Simulation summary

Sn2CdO2Br2 (C2/m, monoclinic), isolated sheet, 2-layer / r2SCAN-L / valence band maximum below the vacuum level 5.84 eV
cesium cadmium thallium chloride CsCdTlCl6 (P312, trigonal), (11-20) surface, film 6.8 angstroms in thickness / HISS / valence band maximum below the vacuum level 8.89 eV
TiCs2F4Cl2 (C2/m, monoclinic), (010) surface, film 13.7 angstroms in thickness / HISS+SOC / valence band maximum below the vacuum level 8.73 eV
H3OBr (R3m, rhombohedral), isolated sheet, 2-layer / rVV10 (remark: doubtful) / valence band maximum below the vacuum level 7.63 eV
silver indium titanium sulfide AgInTiS3, slab cut parallel to the (010) plane, ~8 Å thick, indexed on the ordered crystal's axes, outermost In replaced by Li / r2SCAN meta-GGA / valence band maximum below the vacuum level 4.57 eV
SrO4Cl2, neutral O vacancy in a sheet, 28-atom supercell / HSE03 (remark: doubtful) / valence band maximum below the vacuum level 5.88 eV
Cd2HgO3 (R-3m), (11-20) surface, 3.4 Å film / r2SCAN+rVV10 / valence band maximum below the vacuum level 5.64 eV
In2SSe2, isolated sheet / GGA-PBEsol / valence band maximum below the vacuum level 6.12 eV
wolframite-type gallium tantalate, (001) surface, film 7.4 angstroms in thickness / SCAN+rVV10 / valence band maximum below the vacuum level 7.12 eV
CuScSrSSe2 (Cmcm, orthorhombic), (110) surface, film 3.7 angstroms in thickness / GGA-PBEsol / valence band maximum below the vacuum level 4.81 eV
ordered Cd0.5Zn0.5O (Pna2_1, orthorhombic), (010) surface, film 3.4 angstroms in thickness / HLE16 / valence band maximum below the vacuum level 7.48 eV
LiNbO3-type MgTiO3 (R3c), (11-20) surface, 5.1 Å film / r2SCAN+D3(BJ) / valence band maximum below the vacuum level 6.99 eV
HgCd4Se2Te3 (R3m, rhombohedral), (010) surface, film 6.7 angstroms in thickness / HSEsol / valence band maximum below the vacuum level 5.81 eV
alpha-YSF (P4/nmm), (100) surface, 9.3 Å film / SG4 / valence band maximum below the vacuum level 5.37 eV
Zn4HgS2Te3 (R3m, rhombohedral), (11-20) surface, film 6.2 angstroms in thickness / GGA-PBEsol / valence band maximum below the vacuum level 5.42 eV
IrF4 (Fdd2), (100) surface, 7.0 Å film / HSE06 hybrid DFT / valence band maximum below the vacuum level 7.73 eV
magnesium cadmium sulfide MgCd2S3 (Cmc2_1, orthorhombic), (100) surface, film 12.2 angstroms in thickness / r2SCAN meta-GGA / valence band maximum below the vacuum level 6.62 eV
TiGeO4 (C2/m, monoclinic), (110) surface, film 7.0 angstroms in thickness / GGA-PBEsol / valence band maximum below the vacuum level 7.62 eV
Al2Ga3N2As3 (R3m, rhombohedral), (11-20) surface, film 7.3 angstroms in thickness / GGA-PBEsol / valence band maximum below the vacuum level 5.14 eV
CdSnGe2O6 (C2/c), (010) surface, 10.0 Å film / GGA-PBEsol / valence band maximum below the vacuum level 5.42 eV
AlIn2NAs2 (P3m1, trigonal), (11-20) surface, film 3.9 angstroms in thickness / HSE06 hybrid DFT / valence band maximum below the vacuum level 5.93 eV
chromium sulfide chloride (P3m1, trigonal), isolated sheet, 2-layer / r2SCAN+rVV10 (remark: doubtful) / valence band maximum below the vacuum level 7.02 eV
strontium bismuth oxide SrBiO3, slab cut parallel to the (11-20) plane, thickness: approx. 12 Å, indexing: ordered cell / GGA-PBEsol / valence band maximum below the vacuum level 5.12 eV
Hg2AgBSe4 (I-4, tetragonal), (100) surface, film 11.5 angstroms in thickness / r2SCAN+D4 / valence band maximum below the vacuum level 5.66 eV
Hg2Zn3Te5 (Cm), (010) surface, 8.8 Å film / DFT-LDA / valence band maximum below the vacuum level 5.25 eV
MgZn3Te4, (11-20) film, about 11 Å thick, with Se for the outermost Te / HISS / valence band maximum below the vacuum level 6.16 eV
Ag2SiTe3 (Cc, monoclinic), (010) surface, film 13.3 angstroms in thickness / GGA-PBEsol / valence band maximum below the vacuum level 5.18 eV
rhenium chromium oxide ReCr2O6 (P4_2/mnm, tetragonal), (100) surface, film 9.0 angstroms in thickness / HSE06 hybrid DFT (remark: doubtful: the cells may be in different spin or electronic states, so their differences needn't come from the stated change) / valence band maximum below the vacuum level 6.72 eV
pyrite-type GeN2, (001) surface, film 11.7 angstroms in thickness / GGA-PBEsol / valence band maximum below the vacuum level 4.96 eV
RuSeTe (P21/c), (001) surface, 12.3 Å film / LAK / valence band maximum below the vacuum level 4.87 eV
ordered PtS0.5Se1.5, isolated sheet / TM (remark: doubtful) / valence band maximum below the vacuum level 5.97 eV
Sn2ZrSSe5 (Cm, monoclinic), isolated sheet, 2-layer / HSE06+D3 (remark: doubtful) / valence band maximum below the vacuum level 6.53 eV